## a free-standing (100) film of 6 cation layers cut from antipolar orthorhombic (Pbca) Hf0.5Zr0.5O2, indexed on a 10.0 × 5.2 × 5.1 Å cell, Hf and Zr in alternate planes, with 1 HCl taken up on each face per 27 Å² cell
r2SCAN+rVV10 results
remark: the same calculation in HSE06 missed its lab check; sensitive to the arrangement of H; the k-mesh can miss a band edge
ionisation potential from the bulk valence band maximum averaged over the two faces: 8.37 eV

## antipolar Pbca HfO2 (010) slab in vacuum (6 cation layers), Miller indices refer to a 10.0 × 5.2 × 5.0 Å cell, 2 O per 50 Å² cell on each surface replaced by 2 F each
r2SCAN+rVV10 results
remark: the same calculation in HSE06 missed its lab check; the k-mesh can miss a band edge
ionisation potential from the bulk valence band maximum averaged over the two faces: 8.37 eV

## free-standing (010) slab of polar orthorhombic (Pca21) ZrO2 with 6 cation layers, c-axis polarization, 2 HF added to each side of the slab, in-plane cell area 27 Å²
one-shot HSE06 on r2SCAN+rVV10 orbitals and geometries results
remark: this method missed its lab check; sensitive to the arrangement of H; the k-mesh can miss a band edge
ionisation potential from the bulk valence band maximum averaged over the two faces: 8.66 eV

## unsupported (101) thin film of I41/amd anatase TiO2 with a thickness of 4 metal-atom layers, each face: 1 O sites substituted by 2 Cl per site, 2×1 cell, 39 Å²
one-shot HSE06 on r2SCAN+rVV10 orbitals and geometries results
remark: not checked against measurements; the k-mesh can miss a band edge
average ionization potential of the two surfaces: 9.09 eV